DFT results

According to DFT (PBEsol), tetragonal silicon disulfide has a lowest optical-branch frequency at the BZ center (negative for an imaginary mode) of 115.6 1/cm, a lattice thermal conductivity at room temperature, averaged over x, y and z of 10.80 W/m-K, a lattice thermal conductivity κ<sub>⊥</sub> (normal to c) at room temperature of 9.820 W/m-K, a c-axis component of the lattice thermal conductivity tensor at room temperature of 12.76 W/m-K and a lattice thermal conductivity (κ<sub>xx</sub> + κ<sub>yy</sub> + κ<sub>zz</sub>)/3 at room temperature with one isotope per element of 10.97 W/m-K.
At the HISS level, Au<sub>9</sub>Pt<sub>2</sub>Li [P-3m1] shows a volume per atom of 17 Å^3/atom.
According to r2SCAN+D3(BJ), CdSr<sub>2</sub>I<sub>6</sub> [P-31m] has a calculated min. direct gap of 2.906 eV.
At the DFT (LDA) level, ScGe [Cmcm] (+1.6% biaxial strain in the (001) plane) shows a near-Fermi-level density of states (DOS, window half-width ≈ 0.2 eV) of 0.491 states/eV per atom, a Fermi-surface average of v<sub>F</sub> of 4.506 10⁵ m/s, a strain energy per atom of 5.725 meV atom⁻¹ and a half-trace of the in-plane stress tensor (compression negative) of 3.256 GPa.
At the DFT (r2SCAN) level, InBiS<sub>3</sub> [P2<sub>1</sub>/m] (biaxial ε<sub>∥</sub> = -1.6%, (010) plane) (remark: without LO-TO splitting) shows a highest Γ-point phonon frequency of 320 1/cm.
According to DFT (PBEsol), Ag<sub>2</sub>SrSe<sub>2</sub> [P-3m1] has a volume per atom of 24 Å^3/atom.
According to MACE-MPA-0 (machine-learned potential), rubidium aluminate [I-42d] has a Hill shear modulus of 30.08 GPa, a Young's modulus (Voigt–Reuss–Hill average) of 78.86 GPa, an elastic stiffness coefficient c<sub>11</sub> of 147.8 GPa, an elastic stiffness coefficient c<sub>12</sub> of 17.34 GPa, an elastic stiffness coefficient c<sub>13</sub> of 54.29 GPa and an elastic stiffness coefficient c<sub>33</sub> of 84.13 GPa.
According to DFT (PBEsol), WCd<sub>2</sub>MgO<sub>6</sub> [R3] (7.5 GPa) has a volume per atom of 11 Å^3/atom.
According to DFT (r2SCAN), B19 IrW [Pmma] (biaxial ε<sub>∥</sub> = -2.25%, (010) plane) (remark: without LO-TO splitting) has a highest Γ-point phonon frequency of 208 1/cm.
At the DFT (PBEsol) level, GaIn<sub>3</sub>ScN<sub>5</sub> [R3m] (biaxial ε<sub>∥</sub> = -0.75%, (0001) plane) shows a lowest optical-branch frequency at the BZ center (negative for an imaginary mode) of 49.02 1/cm.
At the DFT (r2SCAN) level, Al<sub>2</sub>PtCu [Cmmm] shows a near-Fermi-level density of states (DOS, window half-width ≈ 0.2 eV) of 0.233 states/eV per atom, a ħω_p (directional average) of 7.529 eV and a ⟨ρλ⟩ (orientational average) of 9.806 10⁻¹⁶ Ω m².
According to SevenNet-0 (machine-learned potential), InSbO<sub>3</sub> [R3m] has a volume per atom of 16 Å^3/atom.